{"compound": "trigonal In2GeSTe2(11-20)", "space_group": "No. 156", "system": "6.2 Å thick", "method": "DFT (r2SCAN)", "ionization energy [eV]": 4.6}
{"compound": "orthorhombic GaO(010)", "space_group": "No. 71", "system": "9.9 Å thick", "method": "OFR2", "ionization energy [eV]": 5.2}
{"compound": "Hg2Zn3Se3Te2", "space_group": "Cm", "system": "(010) surface, 8.5 Å film", "method": "hybrid DFT (HSE06)", "ionization energy [eV]": 5.9}
{"compound": "GeSi5", "space_group": "P2/c", "system": "(001) surface, 12.3 Å film, hydrogen-capped", "method": "r²SCAN+rVV10", "remark": "doubtful: the cells may differ in a second way, such as a distortion that only some of them made, so their differences needn't come from the stated change", "ionization energy [eV]": 5.1}
{"compound": "Sc4S5Se", "space_group": "C2/m", "system": "(010) surface, 7.4 Å film", "method": "N12-SX", "ionization energy [eV]": 6.6}
{"compound": "trigonal PdAs2O6(11-20)", "space_group": "No. 162", "system": "9.8 Å thick", "method": "DFT (r2SCAN)", "ionization energy [eV]": 6.8}
{"compound": "cubic BaSiF6(001)", "space_group": "No. 225", "system": "12.8 Å thick", "method": "hybrid DFT (HSE06)", "ionization energy [eV]": 9.8}
{"compound": "monoclinic BaSiSe3(001)", "space_group": "No. 12", "system": "16.0 Å thick", "method": "vdW-DF3-opt1", "ionization energy [eV]": 5.1}
{"compound": "orthorhombic CuHgSI(010)", "space_group": "No. 33", "system": "12.5 Å thick", "method": "GAM", "ionization energy [eV]": 5.3}
{"compound": "orthorhombic MgCdZnTe3(010)", "space_group": "No. 44", "system": "4.5 Å thick", "method": "DFT (LDA)", "ionization energy [eV]": 5.7}
{"compound": "tetragonal RbK2H2F(110)", "space_group": "No. 139", "system": "8.4 Å thick", "method": "DFT (PBEsol)", "ionization energy [eV]": 3.6}
{"compound": "Sr5N2S2", "space_group": "C2/m", "system": "(010) surface, 9.7 Å film", "method": "hybrid DFT (HSE06)", "ionization energy [eV]": 3.4}
{"compound": "Mg2CdZnSe4", "space_group": "I-42m", "system": "(100) surface, 11.8 Å film", "method": "DFT (r2SCAN)", "ionization energy [eV]": 6.2}
{"compound": "orthorhombic InSbSe3", "space_group": "No. 36", "system": "two-dimensional crystal, 1L", "method": "HISS", "ionization energy [eV]": 5.6}
{"compound": "monoclinic Li2CaBr4(110)", "space_group": "No. 12", "system": "16.2 Å thick", "method": "HISS", "ionization energy [eV]": 8.3}
{"compound": "monoclinic IrSiTe(100)", "space_group": "No. 14", "system": "11.5 Å thick", "method": "TASK", "ionization energy [eV]": 5.1}
{"compound": "monoclinic MgCuInTe3(010)", "space_group": "No. 8", "system": "4.4 Å thick", "method": "DFT (r2SCAN)", "ionization energy [eV]": 5.1}
{"compound": "SrMoF6", "space_group": "I4/m", "system": "(110) surface, 13.0 Å film", "method": "DFT (r2SCAN)", "ionization energy [eV]": 5.3}
{"compound": "monoclinic Al6P5Sb(100)", "space_group": "No. 5", "system": "11.8 Å thick", "method": "hybrid DFT (HSE06)", "ionization energy [eV]": 5.8}
{"compound": "orthorhombic BaSnS3(001)", "space_group": "No. 62", "system": "7.3 Å thick", "method": "DFT (PBEsol)", "ionization energy [eV]": 4.7}
{"compound": "Mg2C3", "space_group": "Pnnm", "system": "(001) surface, 9.3 Å film", "method": "HISS", "ionization energy [eV]": 4.2}
{"compound": "BiSb3Se4Te2", "space_group": "Cm", "system": "sheet, 2 layers", "method": "HSE03", "remark": "doubtful", "ionization energy [eV]": 5.6}
{"compound": "SrO", "system": "(10-11) surface slab, roughly 15 Å in thickness, outermost O sites occupied by S", "method": "DFT (r2SCAN)", "ionization energy [eV]": 6.7}
{"compound": "rhombohedral CdSnCl6(10-10)", "space_group": "No. 148", "system": "9.0 Å thick", "method": "revTPSS", "ionization energy [eV]": 7.5}
{"compound": "cubic Sr2NF(001)", "space_group": "No. 227", "system": "13.2 Å thick", "method": "DFT (PBEsol)", "ionization energy [eV]": 2.6}
{"compound": "cubic CaZrF6", "space_group": "Fm-3m", "system": "(001) surface, 8.5 Å film", "method": "HISS", "ionization energy [eV]": 12.2}
{"compound": "monoclinic CuIrS2(100)", "space_group": "No. 10", "system": "11.8 Å thick", "method": "MVS", "ionization energy [eV]": 3.9}
{"compound": "YLuO3", "space_group": "R3c", "system": "(11-20) surface, 8.5 Å film", "method": "hybrid DFT (HSE06)", "ionization energy [eV]": 6.5}
{"compound": "orthorhombic BaH2TeO2F4(100)", "space_group": "No. 31", "system": "4.1 Å thick", "method": "DFT (PBEsol)", "ionization energy [eV]": 6.8}
{"compound": "cubic Ba2MgSeO6(110)", "space_group": "No. 225", "system": "11.2 Å thick", "method": "SOGGA", "ionization energy [eV]": 5.3}
{"compound": "tetragonal PbSn4S5(100)", "space_group": "No. 79", "system": "13.7 Å thick", "method": "DFT (LDA)", "ionization energy [eV]": 4.6}
{"compound": "orthorhombic K2VCl3F(010)", "space_group": "No. 71", "system": "12.2 Å thick", "method": "DFT (r2SCAN)", "remark": "not the ground state", "ionization energy [eV]": 3.1}